Calculated properties

* Fe2Co2SiGe (space group #31): PET-OMat-S (machine-learned potential) formation energy -0.25 eV atom⁻¹
* HP2-SiS2 (space group P21/c): MACE-MPA-0+D3(BJ) (machine-learned potential) formation energy -0.75 eV atom⁻¹ [expt.: SiS2 (Ibam): formation enthalpy -250.6 kJ/mol (298 K)]
* CdZnSnPbAs4 (space group #82): PBEsol+D3(BJ) (remark: doubtful: it includes the strain energy of another functional's geometry) formation energy 0.04 eV atom⁻¹
* Sr3SSe2 (space group #71): r2SCAN meta-GGA formation energy -2.40 eV atom⁻¹